Hf$_{0.5}$Zr$_{0.5}$O$_{2}$ in the tetragonal P42/nmc structure with Li replacing 6.25% of the cations, charge-balanced by vacancies on 4.69% of the O sites, relaxed lattice parameters and positions (zero stress), one Hf$_{15}$Zr$_{15}$Li$_{2}$O$_{61}$ SQS, no configurational averaging / r2SCAN+rVV10 (remark: the tetragonal cell is distorted, and is tetragonal only on average; the cell is held, and may deform if free; nearer to cubic than to tetragonal) / Born effective charge Z* of Li (average): 1.16 e / Born effective charge Z* of Hf (average): 5.24 e / Born effective charge Z* of Zr (average): 5.35 e / Born effective charge Z* of O (average): -2.64 e